compound  symmetry  theory  average electron effective mass [m0]
C<sub>15</sub>H<sub>14</sub>N<sub>4</sub>O<sub>6</sub>  P-1  r2SCAN+rVV10  16.00